{"formula": "β-Si3N4", "sg": "P63/m", "case": "Fe on Si's site, charge -1, 5 unpaired electrons", "xc": "HSE06", "remark": "its small supercell probably lowers the symmetry", "d_Fe–N (4 nearest N) [angstrom]": 1.89, "Fe–N stretching force constant for the 4 nearest N neighbors [eV/Å²]": 12.8}